Computed values

| crystal | system | method | Si-N distance at the transition state (a bond that the reaction forms) [Å] | H-O distance at the transition state (a bond that the reaction forms) [Å] | H-H distance at the transition state (a bond that the reaction forms) [Å] | N-H distance at the transition state (a bond that the reaction breaks) [Å] | O-H distance at the transition state (a bond that the reaction breaks) [Å] | Si-H distance at the transition state (a bond that the reaction breaks) [Å] |
|---|---|---|---|---|---|---|---|---|
| hydroxylated α-cristobalite SiO2(101) (single silanols, 4.9 OH/nm²) | reaction O-SiH2(NEt2)* + NH3 → O-SiH(NH2)(NEt2)* + H2 (co-reactant's ligand exchange; following O-H* + SiH2(NEt2)2 → O-SiH2(NEt2)* + HNEt2; the grafted Si is bonded to one O of the surface), cell area 1.63 nm² | r2SCAN+rVV10 | 1.88 | 1.72 | 1.02 | 1.05 | 1.19 | 1.96 |